{"formula": "(101) face of alpha-cristobalite SiO2 carrying 4.9 hydroxyls per square nanometre as single silanols", "case": "N atom (in a molecule with no bond to the surface; bonded to 2 H and Si; accepting an H bond from O, donating an H bond to O) of intact adsorbed SiMe3(NH2), adsorbed at an areal density of 0.61/nm²", "xc": "r2SCAN+rVV10", "bond length N-H [Å]": 1.02, "bond length N-Si [Å]": 1.77, "hydrogen-bond length from H to its acceptor (accepted from O) [Å]": 1.61, "hydrogen-bond length from H to its acceptor (donated to O) [Å]": 2.25, "height above the adsorbate-free surface's top heavy atom [Å]": 1.6}
{"formula": "bare Rh(111) slab", "case": "N atom (in NH2; bonded to 2 H, and to 2 Rh of the surface) of the adsorbed product of the step NH3 → NH2* + H* (NH3 dissociates at a bond to H), adsorbed at an areal density of 1.01/nm²", "xc": "r2SCAN+rVV10", "remark": "the product may have lower forms", "bond length N-H [Å]": 1.02, "shortest bond length N-Rh (to the surface) [Å]": 2.04, "longest bond length N-Rh (to the surface) [Å]": 2.06, "height above the adsorbate-free surface's top heavy atom [Å]": 1.7}
{"formula": "Ru(0001) surface with a monolayer of hydrogen adsorbed at fcc hollow sites", "case": "N atom (in a molecule with no bond to the surface; bonded to 2 H and C) of intact adsorbed aniline, adsorbed at an areal density of 0.99/nm²", "xc": "r2SCAN+rVV10", "bond length N-H [Å]": 1.01, "bond length N-C [Å]": 1.37, "height above the adsorbate-free surface's top heavy atom [Å]": 3.5}
{"formula": "surface-hydroxylated m-HfO2(-111) (2.3 OH_t and 2.3 OH_br per nm²)", "case": "N atom (in C16H41HfN4; bonded to H, 2 C and Hf) of reacted Hf(NEt2)4 (turned into C16H41HfN4 (with H from the slab, on O)), adsorbed at an areal density of 0.57/nm²", "xc": "r2SCAN+rVV10", "remark": "other products may be lower", "bond length N-H [Å]": 1.02, "bond length N-C [Å]": 1.48, "bond length N-Hf [Å]": 2.56, "height above the adsorbate-free surface's top heavy atom [Å]": 1.5}
{"formula": "Si(100)-(2×1), with one OH and one H on each dimer, and every OH on the same side of the row", "case": "N atom (in C16H41HfN4; bonded to H, 2 C and Hf) of reacted Hf(NEt2)4 (turned into C16H41HfN4 (with H from the slab, on O)), coverage 0.42 per nm²", "xc": "r2SCAN+rVV10", "remark": "the surface is metastable, as it has a lower form; other products may be lower", "bond length N-H [Å]": 1.02, "bond length N-C [Å]": 1.49, "bond length N-Hf [Å]": 2.43, "height above the adsorbate-free surface's top heavy atom [Å]": 1.7}
{"formula": "bare Cu(111)", "case": "N atom (in H3N2; bonded to H and N, and to 2 Cu of the surface) of the adsorbed product of the step N2H4 → NHNH2* + H* (N2H4 dissociates at a bond to H), coverage 1.14 per nm²", "xc": "r2SCAN+rVV10", "remark": "the product may have lower forms", "bond length N-H [Å]": 1.02, "bond length N-N [Å]": 1.45, "shortest bond length N-Cu (to the surface) [Å]": 1.95, "longest bond length N-Cu (to the surface) [Å]": 2.01, "height above the adsorbate-free surface's top heavy atom [Å]": 1.6}
{"formula": "bare Al(111) slab", "case": "N atom (bonded to 2 H and N, and to Al of the surface) of intact adsorbed N2H4, adsorbed at an areal density of 0.91/nm²", "xc": "r2SCAN+rVV10", "bond length N-H [Å]": 1.02, "bond length N-N [Å]": 1.46, "bond length N-Al (to the surface) [Å]": 2.09, "height above the adsorbate-free surface's top heavy atom [Å]": 2.4}